DFT results

r2SCAN-D4//ωB97X-D3(BJ) run on gas-phase dissociation MgCl(OSiMe3) → Mg(OSiMe3) + Cl (remark: not checked against measurements) finished: 0 K bond dissociation energy = 4.72 eV
B2GP-PLYP-D3(BJ)//ωB97X-D3(BJ) run on gas-phase dissociation RhCp(CO)(NMe3) → RhCp(CO) + NMe3 (remark: not checked against measurements; a ground state's spin is unsure) finished: 0 K bond dissociation energy = 1.59 eV
ωB97M-V//ωB97X-D3(BJ) run on dissociation of gaseous SnO(OH)₂ into SnO(OH) and OH (remark: not checked against measurements) finished: 0 K bond dissociation energy = 2.84 eV
r2SCAN-D4//ωB97X-D3(BJ) run on gas-phase dissociation Me-amd → CH3NCCH3 + NMe, parent molecule: the neutral radical of the N,N'-dimethylacetamidinato ligand (remark: not checked against measurements) finished: 0 K bond dissociation energy = 3.33 eV
CCSD(T)//ωB97X-D3(BJ) run on dissociation of gaseous Rh(N₂) into Rh and N₂ (remark: not checked against measurements; a ground state's spin is unsure; an atom's spin-orbit lowering may be too small) finished: 0 K bond dissociation energy = 0.82 eV
ωB97M-V//ωB97X-D3(BJ) run on gas-phase dissociation InCl2(NMe3) → InCl2 + NMe3 (remark: not checked against measurements) finished: 0 K bond dissociation energy = 1.16 eV
r2SCAN-D4//ωB97X-D3(BJ) run on CrCl₄ + O channel of gas-phase CrOCl₄ dissociation (remark: not checked against measurements) finished: 0 K bond dissociation energy = 2.49 eV
B2GP-PLYP-D3(BJ)//ωB97X-D3(BJ) run on dissociation of gaseous Ag(OH) into Ag and OH (remark: not checked against measurements) finished: 0 K bond dissociation energy = 2.31 eV
B2GP-PLYP-D3(BJ)//ωB97X-D3(BJ) run on gas-phase dissociation HfCp2Cl → HfCpCl + Cp (remark: not checked against measurements; a ground state's spin is unsure) finished: 0 K bond dissociation energy = 4.75 eV
B2GP-PLYP-D3(BJ)//ωB97X-D3(BJ) run on the gas-phase dissociation HfMeCl2 → HfMeCl + Cl (remark: not checked against measurements) finished: 0 K bond dissociation energy = 5.30 eV
ωB97M-V//ωB97X-D3(BJ) run on gas-phase dissociation CoCp(CO)(PH3) → CoCp(CO) + PH3 (remark: not checked against measurements; the double hybrid and the other functionals disagree) finished: 0 K bond dissociation energy = 0.71 eV
r2SCAN-D4//ωB97X-D3(BJ) run on dissociation of gaseous Ir(SiH₃)(CO)₂ into Ir(CO)₂ and SiH₃ (remark: not checked against measurements; includes a large, rough spin-orbit shift) finished: 0 K bond dissociation energy = 2.86 eV
ωB97M-V//ωB97X-D3(BJ) run on the gas-phase dissociation RuClBr3 → RuClBr2 + Br (remark: not checked against measurements) finished: 0 K bond dissociation energy = 1.84 eV
PBE0-D3(BJ)//ωB97X-D3(BJ) run on gas-phase dissociation InMe(NH2)2 → In(NH2)2 + CH3 (remark: not checked against measurements) finished: 0 K bond dissociation energy = 2.62 eV
B2GP-PLYP-D3(BJ)//ωB97X-D3(BJ) run on GaO + I channel of gas-phase GaOI dissociation (remark: not checked against measurements) finished: 0 K bond dissociation energy = 2.83 eV
ωB97M-V//ωB97X-D3(BJ) run on the gas-phase dissociation Rh(CO) → Rh + CO (remark: not checked against measurements; a ground state's spin is unsure; an atom's spin-orbit lowering may be too small) finished: 0 K bond dissociation energy = 2.15 eV